Computed values

[PBEsol] monoclinic Fe₂Co₃Pt₄ (space group C2/m, no. 12): shortest nearest-neighbor distance = 2.530 Å
[v2-sregTM] orthorhombic LaPdGa₂Si (space group Imm2, no. 44), (100) surface plane, 8.4-Å-thick slab: vacuum work function = 4.0 eV
[HSE06] tetragonal YPd₂Si₂ (space group I4/mmm, no. 139), (100) surface plane, 8.2-Å-thick slab (remark: doubtful: it includes the strain energy of another functional's geometry): γ_surf = 1.7 J m⁻²
[rSCAN] rhombohedral Mg₂Pt₃Si (space group R3̄m, no. 166), V(Mg) (q = 0) defect, supercell size: 24 atoms: DOS within ~0.4 eV of EF = 0.265 states/eV per atom
[HSE06] orthorhombic Zn₇SSe₆ (space group Imm2, no. 44), V(Zn) (q = 0) defect (site 3 of 4), supercell size: 28 atoms, reference: pure elements (remark: doubtful: it includes the strain energy of another functional's geometry): ΔEf = 4.3 eV
[PBEsol] hexagonal LaPt₂Zn₃ (space group P6/mmm, no. 191), Ag(Zn) defect, 1 of 18 replaced: DOS within ~0.4 eV of EF = 0.469 states/eV per atom
[r²SCAN] tetragonal Ti₄Mo₃Al₉ (space group P4/mmm, no. 123): DOS within ~0.4 eV of EF = 0.597 states/eV per atom
[LDA] rhombohedral Ga₄Al₂PSb₅ (space group R3, no. 146): theoretical E_gap = 0.0 eV
[r2SCAN+D3(BJ)] TiHf2TaSe8 (space group P2/m), Te substituting for Se (site 2 of 4), 1 in 16: ΔE_sub = 0.7 eV
[r2SCAN+D3(BJ)] BSF (space group Amm2), Br substituting for S, 1 in 8 (remark: doubtful: the moment doesn't fit the electron count, so bands are partly filled on this k-mesh): theoretical largest gap near EF = 2.543 eV, theoretical E_LUMO − E_HOMO = 0.000 eV
[PBEsol] tetragonal barium peroxide, (100) surface plane, 15.1-Å-thick slab: conduction band minimum below the vacuum level = 1.8 eV
[r²SCAN] tetragonal MgNiIn₅ (space group P4/mmm, no. 123): DOS within ~0.4 eV of EF = 0.402 states/eV per atom
[PBEsol] orthorhombic ThTlAuSe₃ (space group Cmcm, no. 63): formation energy = -1.0 eV/atom
[PET-OMAD-S (machine-learned potential)] monoclinic InGa₂Al₂Sb₅ (space group Cm, no. 8) (remark: without LO-TO splitting): maximum zone-center phonon frequency (no LO-TO splitting) = 310 cm⁻¹
[PBEsol] La3YZn3Ga (space group R3m): formation energy = -0.4 eV/atom
[SevenNet-0 (machine-learned potential)] monoclinic Si₂GeO₆ (space group Cm, no. 8): GH = 116.2 GPa, E_VRH = 293.5 GPa, energy relative to the composition-weighted average of GeO₂ and SiO₂ in their C2/m forms = 24.83 meV/atom, Poisson's ratio from the Hill-averaged bulk and shear moduli = 0.262, isotropic aggregate VP = 8.872 km s⁻¹, vt (polycrystal) = 5.035 km s⁻¹
[TM] monoclinic Mo₂Ru₂CN (space group Pm, no. 6), N(Ru) (q = 0) defect (next to 2 C and 1 N), supercell size: 36 atoms, reference: pure elements (remark: doubtful: it includes the strain energy of another functional's geometry): ΔEf = 1.7 eV
[PET-OMat-S (machine-learned potential)] rhombohedral ZrNbFe₃Co (space group R3m, no. 160) (remark: not the ground state): GH = 61.03 GPa, E_VRH = 160.0 GPa, max. Γ phonon freq. (computed cell) = 337.9 cm⁻¹, energy relative to the composition-weighted average of ZrNbCo₄ and ZrNbFe₄ in their F4̄3m forms = 2.571 meV/atom, Poisson's ratio from the Hill-averaged bulk and shear moduli = 0.311, isotropic aggregate VP = 5.170 km s⁻¹
[LDA] rhombohedral Zr₁₂AlGaO₂ (space group R3̄, no. 148) (remark: doubtful: it includes the strain energy of another functional's geometry): formation energy = -0.9 eV/atom
[LDA] monoclinic Y₂InAlN₄ (space group Pm, no. 6), V(Al) (q = 0) defect, supercell size: 32 atoms: theoretical E_LUMO − E_HOMO = 0.018 eV
[PET-OMat-S (machine-learned potential)] rhombohedral NaLi₄NBr₂ (space group R3̄m, no. 166), V(Li) (q = 0) defect (6-fold site), supercell size: 32 atoms, reference: pure elements: ΔEf = 1.2 eV
[HSE06] rhombohedral La₃MnFeSb₃O₁₄ (space group R3̄m, no. 166): maximum local spin moment = 4.583 μ_B
[HSE06] cubic AuInSb (space group F4̄3m, no. 216), Sb(Au) (q = 0) defect, supercell size: 48 atoms: DOS within ~0.4 eV of EF = 0.426 states/eV per atom
[r²SCAN] tetragonal Sc₃Ir₂Cu (space group P4/mmm, no. 123), (110) surface plane, 6.7-Å-thick slab: DOS within ~0.2 eV of EF = 0.593 states/eV per atom